Task: estimate the r²SCAN + spin-orbit coupling result for Bi2PdO4 (I4cm) (at the r2SCAN equilibrium geometry) (remark: it has a gap, or nearly one, in some functional, so may be no metal).
Answer: vF (Fermi-surface average) 3.17 ×10⁵ m/s

Task: estimate the DFT (r2SCAN) result for SrPdSn3 (I4mm) (r2SCAN structure).
Answer: vF (Fermi-surface average) 8.39 ×10⁵ m/s

Q: What does hybrid DFT (HSE06) give for La3Pd4Ge4 (Immm) (r²SCAN geometry, a < b < c setting)?
A: The vF (Fermi-surface average) is 5.15 ×10⁵ m/s.

Task: estimate the DFT (r2SCAN) result for Hf3Ge2 (P4/mbm) (at the r2SCAN equilibrium geometry).
Answer: vF (Fermi-surface average) 3.90 ×10⁵ m/s

Q: What does DFT (PBEsol) give for Ta2Se (P4/nmm) (at the r2SCAN equilibrium geometry) (remark: without dispersion, so weakly bound layers or chains may lie too far apart)?
A: The vF (Fermi-surface average) is 3.04 ×10⁵ m/s.

Q: What does DFT (r2SCAN) give for SrPt2As2 (P4/nmm) (at the r2SCAN equilibrium geometry)?
A: The vF (Fermi-surface average) is 5.54 ×10⁵ m/s.

Task: estimate the LAK result for LiAg2Ge (Fm-3m) (r2SCAN structure).
Answer: vF (Fermi-surface average) 11.1 ×10⁵ m/s

Q: What does r²SCAN + spin-orbit coupling give for Lu2AlSi2 (Immm) (r²SCAN geometry, a < b < c setting)?
A: The vF (Fermi-surface average) is 6.23 ×10⁵ m/s.